formula & space group & system & functional & remark & result \\
\hline
Sc2Hf3N4 & P-3m1 & (10-11) surface, 8.1 Å film & PET-OMAD-S (machine-learned potential) & - & surface energy 2.27 J/m2 \\
trigonal Hf3Zr2SSe9 & P3m1 & Va_Zr^× center (site 2 of 2), 45-atom supercell & MS-B86bl & doubtful: the moment doesn't fit the electron count, so bands are partly filled on this k-mesh & calculated gap between the highest occupied and lowest unoccupied levels 0.000 eV \\
rhombohedral PdAu2 & R-3m & (10-11) surface plane, d_slab = 6.1 Å & r²SCAN & - & avg. NN distance rNN 2.748 angstrom; vertical distance between the film's topmost and bottommost nuclei 5.324 angstrom; shortest nearest-neighbor distance 2.694 angstrom \\
trigonal InAl2NAs2 & P3m1 & - & LDA & doubtful: it includes the strain energy of another functional's geometry & ΔHf -0.37 eV per atom \\
orthorhombic LaY3PtCu3 & Pmm2 & - & MACE-MPA-0 (machine-learned potential) & - & aggregate shear-wave velocity VS 1.696 km/s; elastic Debye temperature θD 199.8 K \\
tetragonal Pd6AgSb & P4/mmm & - & HSE06 & - & density of states N(E) averaged over approximately EF ± 0.4 eV 0.501 states/eV per atom \\
tetragonal CaPdMnGe2 & I-4m2 & (100) surface plane, d_slab = 6.2 Å & r²SCAN & - & avg. NN distance rNN 2.598 angstrom; vertical distance between the film's topmost and bottommost nuclei 4.401 angstrom; shortest nearest-neighbor distance 2.447 angstrom \\
monoclinic Mo2ReSe6 & Cm & sheet, 1-layer slab & MS-B86bl & doubtful: it includes the strain energy of another functional's geometry & ΔHf -0.42 eV per atom \\
rhombohedral Th3Pt4 & R-3 & - & PBEsol & - & density of states N(E) averaged over approximately EF ± 0.4 eV 0.666 states/eV per atom; Voigt–Reuss–Hill shear modulus 28.97 GPa; Young's modulus E in the Hill approximation 81.42 GPa; elastic stiffness constant C11 171.2 GPa; elastic stiffness constant C12 122.7 GPa; elastic stiffness constant C13 126.9 GPa \\
monoclinic CoCrP2 & P21/m & - & SevenNet-l3i5 (machine-learned potential) & - & Voigt–Reuss–Hill shear modulus 82.04 GPa; Young's modulus E in the Hill approximation 214.3 GPa; polycrystalline Poisson's ratio ν (Hill average) 0.306 \\
ZrInSb2 & Amm2 & Ti substituting for Zr, 1 in 6 & HSE06 & doubtful: it includes the strain energy of another functional's geometry & substitution energy 1.17 eV \\
RhAsP & P21/c & (001) surface, 5.5 Å film & optB86b-vdW & - & electron work function 5.03 eV \\
Pb6S4SeTe & Cm & neutral Pb vacancy (next to 1 S, 2 Se and 2 Te), 36-atom cell, from the pure elements & rVV10 & - & ΔEf 1.96 eV \\
MoFe4 & I4/mmm & - & r²SCAN & doubtful & average volume per atom 12.4 Å^3/atom \\
rhombohedral SrSnF6 & R-3m & - & r²SCAN & - & onset of the high-absorption region (α ≥ 10/μm) 6.944 eV; power reflection coefficient at 589 nm 3.976 %; refractive index at 589 nm 1.498; absorption index k at 589 nm 0.000; refractive index at 193 nm 1.733; absorption index k at 193 nm 0.051 \\
rhombohedral LaCo & R-3m & Au_Co center, 1 of 14 replaced & r²SCAN & - & a-axis length 4.031 angstrom; c 22.40 angstrom; average of the 3 shortest interatomic distances from the doping site 2.539 angstrom; atomic volume change ΔΩ/Ω0 2.262 % \\
tetragonal InBi & I4/m & (100) surface plane, d_slab = 12.0 Å & r²SCAN & - & avg. NN distance rNN 3.135 angstrom; vertical distance between the film's topmost and bottommost nuclei 9.519 angstrom; shortest nearest-neighbor distance 3.078 angstrom \\
orthorhombic HfZr2Ni3Ga3 & Amm2 & - & r²SCAN & - & average volume per atom 15.4 Å^3/atom \\
monoclinic Ba2BiSbO6 & - & (010) surface plane, d_slab = 6.0 Å & LDA & - & EA 2.87 eV \\
orthorhombic ZnNa2SiSe4 & Fmm2 & - & vdW-DF-cx & - & calculated E_gap 1.00 eV \\
orthorhombic Ti5Ru6Sb & Immm & (001) surface plane, d_slab = 19.6 Å & r²SCAN & - & electron work function 4.68 eV \\
Cr3GaTiSe8 & R3m & neutral Ti-on-Cr antisite, 26-atom cell, from the pure elements & r2SCAN+rVV10 & doubtful: it includes the strain energy of another functional's geometry & ΔEf -1.36 eV \\
tetragonal Ca2Cu3AlGe4 & P-4m2 & - & r²SCAN & - & density of states N(E) averaged over approximately EF ± 0.4 eV 0.273 states/eV per atom \\
tetragonal NiAl2O4 & I41/amd & Sc_Al center, 1 of 8 replaced & LDA & - & density of states N(E) averaged over approximately EF ± 0.4 eV 0.447 states/eV per atom; spin polarization around the Fermi energy -98.82 %; net magnetic moment of the simulation cell (spin only) 7.999 μB; highest spin magnetic moment among all atomic sites 1.547 μB \\
orthorhombic CoN2O2I & Pnma & - & DD-RSH-CAM & - & calculated largest Eg near the Fermi energy 3.636 eV; calculated gap between the highest occupied and lowest unoccupied levels 3.636 eV \\
cubic GdAuCu4 & F-43m & Cu_Au^× center, supercell size: 24 atoms, reference: pure elements & r²SCAN & doubtful: it includes the strain energy of another functional's geometry & ΔEf 1.01 eV \\
trigonal PbMn2O6 & P-31m & vanadium atom occupying a manganese lattice site, 1 of 6 replaced & PBEsol+DMFT & not the ground state & long-time d-shell moment in the paramagnet (maximum over sites) 2.835 μB; largest instantaneous d-electron local moment 3.068 μB \\
cubic Nb3Mo5 & Im-3m & Va_Mo^× center (next to 2 Mo and 6 Nb), 32-atom supercell & LDA & - & density of states N(E) averaged over approximately EF ± 0.4 eV 0.679 states/eV per atom \\
BiF3 & Pnma & (100) surface, 6.5 Å film & HSE06 & - & calculated direct band gap 6.278 eV \\
tetragonal Ru2Pd2SbAs & P-4m2 & - & r2SCAN+SOC & - & density of states N(E) averaged over approximately EF ± 0.4 eV 0.549 states/eV per atom; mixing enthalpy with respect to F-43m RuPdSb and F-43m RuPdAs 9.195 meV per atom \\
tetragonal TiCoPdGa & I-4m2 & Pb_Ga center, 1 of 8 replaced & r²SCAN & - & a-axis length 3.925 angstrom; c 7.127 angstrom; average of the 12 shortest interatomic distances from the doping site 2.780 angstrom; atomic volume change ΔΩ/Ω0 2.251 % \\
monoclinic YCuAl2 & C2/m & O_i^× center, 36-atom supercell & r²SCAN & - & density of states N(E) averaged over approximately EF ± 0.4 eV 0.443 states/eV per atom \\